DFT results

r²SCAN run on Sn at the Σ7 (321)[1̄11] symmetric tilt grain boundary in bcc Mo, solute at the most compressed Mo site of the GB, 1 atom per 0.93 nm² (remark: this method missed its lab check) finished: segregation energy relative to a substitutional site in bulk Mo (negative = favorable segregation) = -0.42 eV